Calculated properties

compound	case	functional	remark	result
a-SiO₂ slab with 4.1 surface OH per nm²	methylsilane adsorbed, surface cell area 1.45 nm²	r²SCAN+rVV10	one patch of a glass that a learned potential made; the slab has a lower form	smallest adsorbate–substrate H–H separation 2.08 Å; Q_Bader(adsorbate) 0.02 e
bare Mo(110)	H2 adsorbed on a full inhibitor layer of methanethiol (bound by MeSH → CH3S* + ½ H2; 7.8 per nm²), 1.54 nm² cell	r²SCAN+rVV10	-	smallest adsorbate–substrate H–H separation 2.61 Å; Q_Bader(adsorbate) 0.00 e
H/Si(100)-(2×1) at one H per dimer atom	tricarbonyl(1,3-cyclohexadiene)ruthenium adsorbed, surface cell area 1.18 nm²	r²SCAN+rVV10	-	smallest adsorbate–substrate H–H separation 2.16 Å
a-Al₂O₃ slab with 7.2 surface OH per nm²	Ge2H6 adsorbed, surface cell area 1.11 nm²	r²SCAN+rVV10	includes a surface proton's move; one patch of a glass that a learned potential made; the slab has a lower form	smallest adsorbate–substrate H–H separation 1.88 Å; Q_Bader(adsorbate) 0.02 e
a-Ta₂O₅ slab with 4.7 surface OH per nm²	H2 adsorbed on a full inhibitor layer of (dimethylamino)trimethylsilane (bound by SiMe3(NMe2) + H* → SiC3H9* + C2H7N; 3.9 per nm²), surface cell area 1.27 nm²	r²SCAN+rVV10	one patch of a glass that a learned potential made; the slab has a lower form	smallest adsorbate–substrate H–H separation 2.67 Å; Q_Bader(adsorbate) 0.00 e
AlN(0001) surface terminated by NH₂ on three quarters of the top Al and by NH₃ on the remaining quarter	bis(dimethylamino)dimethylsilane adsorbed, surface cell area 1.00 nm²	r²SCAN+rVV10	the polar slab has an unscreened field	smallest adsorbate–substrate H–H separation 2.11 Å; Q_Bader(adsorbate) 0.00 e